Simulation summary

formula & space group & case & functional & remark & result \\
\hline
bare Co(0001) & - & surface Co atom (bonded to H and 9 Co; level with the adsorbate-free surface's top heavy atom; one of 3 alike) beside reacted AlHMe2 (split into CH3Al (on Co), H (on Co) and CH3 (on Co)), coverage 1.19 per nm² & r²SCAN on r²SCAN+rVV10 geometries & other products may be lower & ground-state partial charge on Co from Bader analysis 0.06 e; Bader charge of Co with the core hole (hole charge included) -0.05 e; local spin moment m$_s$(Co) in the ground state 1.80 Bohr magnetons; Co local spin moment in the core-ionized state 0.46 Bohr magnetons; max–min spread in initial-state Co 2p3/2 chemical shifts among like atoms 0.05 eV \\
OsAl & Pm-3m & Co migration by the vacancy mechanism, on Al's site, paired with a vacancy of Al & DFT (r2SCAN) & - & q$_{Bader}$(Co) at the transition state 0.41 e; local magnetic moment on Co in the transition state 2.02 Bohr magnetons; saddle-point relaxation volume -0.3 Å³; closest Co-Os contact in the saddle-point configuration 2.52 angstrom; closest Co-Al contact in the saddle-point configuration 2.99 angstrom \\